First-principles data

HSE06 gives Sc7InO12 (#6) (remark: doubtful: it includes the strain energy of another functional's geometry) a ΔE_f of -3.30 eV/atom. MS2 predicts that MgHgSn2P4 (I-4) (remark: doubtful: it includes the strain energy of another functional's geometry) has a ΔE_f of -0.19 eV/atom. HSE06 predicts that Al3AsSb2 (#186) has a ΔE_f of -0.36 eV/atom. r2SCAN gives LaAl2Sb (#123) a ΔE_f of -0.44 eV/atom. LDA gives NaLaHfSnO6 (#146) (remark: doubtful: it includes the strain energy of another functional's geometry) a ΔE_f of -3.01 eV/atom. AM05 gives Mg3Pd2Ag3 (#189) a ΔE_f of -0.34 eV/atom. PET-MAD-S 1.6 (machine-learned potential) gives Cs4SiGeS6 (#8) a ΔE_f of -1.27 eV/atom. HSE06 gives NbMo5 (Cmmm) a ΔE_f of -0.06 eV/atom. RPA@r²SCAN gives SiSbH (P3m1) a ΔE_f of 0.16 eV/atom. r²SCAN-L gives Ta2ZrSi3C6 (P3m1) a ΔE_f of -0.04 eV/atom. SOGGA gives PbSnSSe (#166) (remark: doubtful: it includes the strain energy of another functional's geometry) a ΔE_f of -0.47 eV/atom. PBEsol gives Ga5P3Se3 (#25) a ΔE_f of -0.47 eV/atom. MACE-MPA-0+D3(BJ) (machine-learned potential) predicts that ordered AlTe0.5Se0.5 (#160) has a ΔE_f of -0.45 eV/atom. AM05 gives Ga2Al2PSb3 (#25) (remark: doubtful: it includes the strain energy of another functional's geometry) a ΔE_f of -0.16 eV/atom. HSE06 gives La2CdCuSi2 (#187) a ΔE_f of -0.60 eV/atom. PET-OMat-S+D3(BJ) (machine-learned potential) predicts that Na2ThBr5Cl (#8) has a ΔE_f of -2.00 eV/atom. MACE-MPA-0 (machine-learned potential) gives TiNiZnIn (#216) a ΔE_f of -0.19 eV/atom. PBEsol predicts that Ti3VC2Sb2 (P3m1) has a ΔE_f of -0.69 eV/atom. HSE06 gives Mg6Tl2N (#225) a ΔE_f of -0.22 eV/atom. MACE-MPA-0 (machine-learned potential) gives K3Ta2BiO9 (#164) a ΔE_f of -2.29 eV/atom. vdW-DF3-opt1 predicts that CsRbMg2P2 (P4mm) has a ΔE_f of -0.72 eV/atom. HSE06 gives CaAuCd3 (#107) a ΔE_f of -0.34 eV/atom. PET-MAD-S 1.6 (machine-learned potential) predicts that Ba2SrCaBi2Br2 (#160) has a ΔE_f of -1.73 eV/atom. r2SCAN gives ZnTa2S6 (P42/mnm) a ΔE_f of -0.90 eV/atom.